DFT results

When the Ag–Na complex (AgZn–NaZn) in wurtzite zinc(II) oxide (charge -1, spin 1/2, about Cs symmetry, nucleus: Na with 4 O at 2.17 to 2.25 Å, part of the defect, 2.96 Å from the atom with the most spin) is calculated with DD-PBE0 on HSE06 geometries (remark: sensitive to the k-mesh), the ²³Na quadrupolar coupling constant CQ is 1.59 MHz and the integrated spin magnetization in the atom's Voronoi volume is 0.003 electrons.